Simulation summary

| compound | space group | functional | result |
|---|---|---|---|
| orthorhombic SrPtAgAl₅ | Imm2 | DFT-r2SCAN | elastic stiffness C44 47.8 GPa; elastic stiffness C55 50.1 GPa; elastic stiffness C66 57.7 GPa |
| monoclinic C₁₁H₁₁FO₂ | P2₁ | r2SCAN+rVV10 | elastic stiffness C46 1.3 GPa |